Calculated properties

We ran DFT (r2SCAN) on Bi2MgSnO6 (space group R3) (for T = 300 K) and found that its lattice thermal conductivity within one 100 nm grain (a) is 2.4 W/(m K), its lattice thermal conductivity within one 100 nm grain (b) is 2.4 W/(m K) and its lattice thermal conductivity within one 100 nm grain (c) is 2.3 W/(m K).

We ran DFT (r2SCAN) on AlSiCN (space group P3m1) (at 600 K) and found that its lattice thermal conductivity within one 100 nm grain (a) is 59 W/(m K), its lattice thermal conductivity within one 100 nm grain (b) is 59 W/(m K) and its lattice thermal conductivity within one 100 nm grain (c) is 38 W/(m K).

When SrAu2S2 (space group I4_1/amd) (for T = 300 K) is calculated with r²SCAN+rVV10, the lattice thermal conductivity within one 100 nm grain (a) is 1.8 W/(m K), the lattice thermal conductivity within one 100 nm grain (b) is 1.8 W/(m K) and the lattice thermal conductivity within one 100 nm grain (c) is 1.1 W/(m K).

When Ga2AlVO6 (space group C2/c) (for T = 300 K) is calculated with r²SCAN+U, the lattice thermal conductivity within one 100 nm grain (a) is 8.0 W/(m K), the lattice thermal conductivity within one 100 nm grain (b) is 9.9 W/(m K) and the lattice thermal conductivity within one 100 nm grain (c) is 13 W/(m K).